Computed values

rev-vdW-DF2//r2SCAN+rVV10 gives the etch step (*Si)3CH + OH(g) → (*Si)3C• + H2O(g) (OH• taking H) on 4H-SiC(000-1):H (1 ML, one H per top C atom) (0.98 nm² supercell) (remark: r2SCAN+rVV10 missed its lab check on barriers; no saddle was found; on the hexagonally stacked one of this polytype's two terraces; semilocal DFT tends to lower or remove radicals' barriers) an overall barrier (largest rise from any state to a later one, desorption included) of 0.32 eV.

r2SCAN ΔSCF on r2SCAN+rVV10 geometries predicts that a C atom (bonded to 3 H and C; C-C 1.52 Å) of intact adsorbed Ru(EtCp)2 on amorphous HfO2 with 6.7 F atoms/nm² (coverage 0.84 × 10¹⁴ cm⁻²) (remark: its lab check passed, but had no case like this; one small patch, and a learned potential made the glass; the surface is metastable, as it has a lower form) has a core-level C 1s binding energy (from the vacuum level of the adsorbate-free surface, calibrated to one measured line) of 290.02 eV.

rev-vdW-DF2 predicts that the band of the umbrella of CH3 bonded to Al (one mode per cell) at the reacting site after the step AlMe3 → AlMe2* + Me* on bare molybdenum (110) substrate (1.1 nm² surface cell) (remark: such values missed their lab check in r2SCAN+rVV10; the product may have lower forms) has a harmonic wavenumber of 1152 cm-1.

DFT-HSE06 gives the complex formed by substitutional sulfur on the nitrogen site and substitutional silicon on the aluminum site (S_N–Si_Al) in wurtzite aluminum nitride [P63mc] (charge +1, spin 1/2, about Cs symmetry, nucleus: S with 3 Al at 2.23 to 2.27 Å and 1 Si at 2.30 Å, part of the defect, 2.3 Å from the atom with the most spin) (remark: the isotropic part lacks core polarization) a principal ³³S hyperfine value (smallest in size) of 1.70 MHz, a principal ³³S hyperfine value (middle in size) of 1.71 MHz and a principal ³³S hyperfine value (largest in size) of 2.86 MHz.